Calculated properties

Hf3TiC2O2 (P-3m1) was studied in r2SCAN, where its volume equals 11.8 Å³ per atom. NdRh6Ge4 (P-6m2) (at 12 GPa) was studied in r2SCAN, where its volume equals 14.8 Å³ per atom. BeAg2SiTe3S (P1) was studied in HSE06, where its volume equals 25.6 Å³ per atom. CrVZrN3 (P3m1) (-0.75% biaxial strain in the (0001) plane) was studied in PET-OMat-S (machine-learned potential), where its volume equals 9.8 Å³ per atom. Y4Zn4AlPb (P4/m) was studied in HSE06, where its volume equals 22.8 Å³ per atom. Within PBEsol, KScTi2O6 (P4/mmm) (at 6 GPa) is found to have a volume of 10.9 Å³ per atom. CuScSeTe (R3m) (-3% uniaxial strain along [11-20]) was studied in PBEsol, where its volume equals 26.1 Å³ per atom. Sr9Cd4Bi9 (Pbam) (+2% biaxial strain in the (010) plane) was studied in HSE06, where its volume equals 36.0 Å³ per atom.